rhombohedral Bi2(SO4)3 [R-3], holes by HSE06 + spin-orbit coupling (remark: The holes are so heavy that they may hop rather than move in bands, which the calculation assumes) => highest power factor normalised by the relaxation time at 300 K 8.8 ×10¹⁰ W/(m K² s), highest power factor normalised by the relaxation time at 600 K 9.2 ×10¹⁰ W/(m K² s), highest power factor normalised by the relaxation time at 900 K 10 ×10¹⁰ W/(m K² s)
rhombohedral Cu3TaTeSe3 [R3m] by r2SCAN => calculated lowest direct energy gap with spin–orbit effects 2.06 eV
LiCaSb [Pnma] by r2SCAN + spin-orbit coupling (remark: The undoped crystal's own electrons and holes change the coefficient by 10 μV/K or more up to 10¹⁸ per cm³ at 900 K, and the second set's often at heavier doping and lower temperature too. Those values hang on the gap, and on giving electrons and holes the same relaxation time. r2SCAN usually makes a gap too narrow. HSE06 gives these bands a gap of 1.06 eV) => relaxation-time-normalized electrical conductivity of the undoped crystal parallel to the a axis at 600 K 0.0013 ×10¹⁸ per Ω m s, relaxation-time-normalized electrical conductivity of the undoped crystal parallel to the a axis at 900 K 0.038 ×10¹⁸ per Ω m s, σbb/τ at zero doping and T = 600 K 0.0012 ×10¹⁸ per Ω m s, σbb/τ at zero doping and T = 900 K 0.039 ×10¹⁸ per Ω m s, relaxation-time-normalized electrical conductivity of the undoped crystal parallel to the c axis at 600 K 0.00095 ×10¹⁸ per Ω m s, relaxation-time-normalized electrical conductivity of the undoped crystal parallel to the c axis at 900 K 0.032 ×10¹⁸ per Ω m s
hexagonal Nd3AgSiSe7 [P63], T/K = 600 by r2SCAN+rVV10 => intragrain lattice thermal conductivity along a for a grain size of 100 nm 0.66 W/(m K), lattice contribution to the thermal conductivity along b within one grain of size 100 nm 0.66 W/(m K), grain-interior phonon thermal conductivity parallel to c at 100 nm grain size 1.1 W/(m K)